DFT results

Task: estimate the GFN1-xTB (tight binding) result for ordered W0.25Mo0.75SSe (P3m1) (uniaxial [11-20] strain of -1.5%) (remark: doubtful: it relaxed to a cell whose proportions differ from the given one's by over 8%).
Answer: energy difference ΔE with respect to the unstrained lattice 1.963 meV atom⁻¹ and stress along the uniaxial loading direction (positive for tension) -2.294 GPa

Q: What does PBE+D3(BJ) give for tin platinum sulfide (SnPtS4) (P2/m) (biaxially strained by -0.75% in the (001) plane)?
A: The energy difference ΔE with respect to the unstrained lattice is 0.850 meV atom⁻¹ and the average in-plane normal stress (+ tensile, − compressive) is -0.830 GPa.

Q: What does DFT-PBE give for Ge (P43212) (uniaxial [110] strain of +2.4%)?
A: The energy difference ΔE with respect to the unstrained lattice is 3.638 meV atom⁻¹ and the stress along the uniaxial loading direction (positive for tension) is 2.266 GPa.

Q: What does MACE-MPA-0 (machine-learned potential) give for Pb3S2Se (P-3m1) (-0.75% uniaxial strain along [11-20])?
A: The energy difference ΔE with respect to the unstrained lattice is 0.242 meV atom⁻¹ and the stress along the uniaxial loading direction (positive for tension) is -0.364 GPa.

Task: estimate the MEAM (force field) result for CoMn (R-3m) (+2.4% shear strain between [11-20] and [0001]).
Answer: energy difference ΔE with respect to the unstrained lattice 1.090 meV atom⁻¹ and shearing stress 1.263 GPa

Task: estimate the DFT-PBE result for BaSrTi2O6 (P4mm) (-1.2% uniaxial strain along [100]).
Answer: energy difference ΔE with respect to the unstrained lattice 1.199 meV atom⁻¹ and stress along the uniaxial loading direction (positive for tension) -2.464 GPa

Q: What does DFT-PBE give for ordered Mg0.25Zn0.75O (I-42m) (biaxially strained by -1.5% in the (001) plane)?
A: The energy difference ΔE with respect to the unstrained lattice is 1.907 meV atom⁻¹ and the average in-plane normal stress (+ tensile, − compressive) is -1.610 GPa.

Q: What does PET-OMAD-S (machine-learned potential) give for Si2CGe (P3m1) (+2% biaxial strain in (10-10), no Poisson relaxation)?
A: The energy difference ΔE with respect to the unstrained lattice is 10.48 meV atom⁻¹ and the average in-plane normal stress (+ tensile, − compressive) is 5.369 GPa.

Task: estimate the MACE-MPA-0 (machine-learned potential) result for SnPb2SeTe2 (Cm) (biaxially strained by -0.75% in the (100) plane).
Answer: energy difference ΔE with respect to the unstrained lattice 0.561 meV atom⁻¹ and average in-plane normal stress (+ tensile, − compressive) -0.360 GPa

Q: What does GFN1-xTB (tight binding) give for ordered Sn0.25Ge0.625Si0.125 (R3m) (biaxially strained by -3% in the (0001) plane)?
A: The energy difference ΔE with respect to the unstrained lattice is 13.28 meV atom⁻¹ and the average in-plane normal stress (+ tensile, − compressive) is -2.563 GPa.

Task: estimate the RPBE result for MgGeN2 (P21/c) (+1% biaxial strain in the (010) plane).
Answer: energy difference ΔE with respect to the unstrained lattice 1.534 meV atom⁻¹ and average in-plane normal stress (+ tensile, − compressive) 1.957 GPa

Task: estimate the MACE-MPA-0 (machine-learned potential) result for CdMgSSe (P3m1) (+1.5% biaxial strain in the (11-20) plane, other dimensions held).
Answer: energy difference ΔE with respect to the unstrained lattice 3.847 meV atom⁻¹ and average in-plane normal stress (+ tensile, − compressive) 1.499 GPa

Task: estimate the rigid-ion Morse (force field) result for monoclinic Sc2O3 (uniaxial [001] strain of +1.5%).
Answer: energy difference ΔE with respect to the unstrained lattice 2.592 meV atom⁻¹ and stress along the uniaxial loading direction (positive for tension) 4.807 GPa

Q: What does PET-OMat-S (machine-learned potential) give for tantalum tungsten carbide (TaWC2) (R-3m) (uniaxial [1-100] strain of -0.8%)?
A: The energy difference ΔE with respect to the unstrained lattice is 0.806 meV atom⁻¹ and the stress along the uniaxial loading direction (positive for tension) is -3.151 GPa.

Q: What does DFT-r2SCAN give for ordered PbS0.8Se0.2 (C2/m) (+3% biaxial strain in (001), no Poisson relaxation)?
A: The energy difference ΔE with respect to the unstrained lattice is 19.20 meV atom⁻¹ and the average in-plane normal stress (+ tensile, − compressive) is 3.550 GPa.

Q: What does PW91 give for InAlPAs (Pmm2) (-1.5% biaxial strain in the (001) plane)?
A: The energy difference ΔE with respect to the unstrained lattice is 3.662 meV atom⁻¹ and the average in-plane normal stress (+ tensile, − compressive) is -1.521 GPa.

Task: estimate the DFT-PBE result for Ru (biaxially strained by +1.5% in the (10-10) plane) (remark: doubtful).
Answer: energy difference ΔE with respect to the unstrained lattice 11.66 meV atom⁻¹

Task: estimate the DFT-r2SCAN result for ordered Zr0.5Ti0.5O2 (C2/m) (biaxially strained by +1.5% in the (010) plane).
Answer: energy difference ΔE with respect to the unstrained lattice 6.103 meV atom⁻¹ and average in-plane normal stress (+ tensile, − compressive) 4.755 GPa

Task: estimate the PET-OMat-S (machine-learned potential) result for Nb4BPTe2 (P-3m1) (+1.5% biaxial strain in (0001), no Poisson relaxation).
Answer: energy difference ΔE with respect to the unstrained lattice 7.726 meV atom⁻¹ and average in-plane normal stress (+ tensile, − compressive) 4.408 GPa

Q: What does DFT-PBE give for In5P2As3 (Imm2) (+1% biaxial strain in the (010) plane)?
A: The energy difference ΔE with respect to the unstrained lattice is 1.822 meV atom⁻¹ and the average in-plane normal stress (+ tensile, − compressive) is 1.015 GPa.

Task: estimate the MACE-MPA-0 (machine-learned potential) result for GaAl2As3 (Imm2) (-1.2% uniaxial strain along [100]).
Answer: energy difference ΔE with respect to the unstrained lattice 1.030 meV atom⁻¹ and stress along the uniaxial loading direction (positive for tension) -1.171 GPa

Q: What does PET-MAD-S 1.6+D3(BJ) (machine-learned potential) give for ordered AgCl0.25I0.75 (P3m1) (strained +3% in shear between [1-100] and [0001])?
A: The energy difference ΔE with respect to the unstrained lattice is -0.219 meV atom⁻¹ and the shearing stress is -0.015 GPa.

Task: estimate the SevenNet-l3i5 (machine-learned potential) result for Li3Ni3AgO8 (R-3m) (+1% biaxial strain in the (0001) plane).
Answer: energy difference ΔE with respect to the unstrained lattice 1.159 meV atom⁻¹ and average in-plane normal stress (+ tensile, − compressive) 1.842 GPa

Q: What does CHGNet 0.3.0 (machine-learned potential) give for magnesium oxide (MgO) (biaxially strained by +2% in the (001) plane)?
A: The energy difference ΔE with respect to the unstrained lattice is 5.578 meV atom⁻¹ and the average in-plane normal stress (+ tensile, − compressive) is 4.386 GPa.